First-principles data

1. tetragonal intermetallic Ti₄Ru₅Al [P4/mmm, No. 123], -1.2% axial strain in the [100] direction: DFT-PBEsol theoretical bandgap energy 0.0 eV
2. orthorhombic PtS₂ (platinum disulphide) [Pnnm, No. 58]: DFT (r2SCAN) mean density of states in a window of roughly ±0.2 eV centred on E_F 0.371 states/eV per atom
3. trigonal TiMo₂S₂Se₄ [P3m1, No. 156], at a pressure of 0.5 GPa: r2SCAN+rVV10 Hill-averaged shear modulus G_H 33.91 GPa, E_Hill 82.60 GPa, elastic stiffness constant C11 155.7 GPa, elastic stiffness constant C12 18.42 GPa, elastic stiffness constant C13 25.30 GPa, elastic stiffness constant C33 48.75 GPa
4. Rb2HgF6 [Fm-3m], -1.6% uniaxial strain along [001]: DFT (r2SCAN) volume 18 Å³ per atom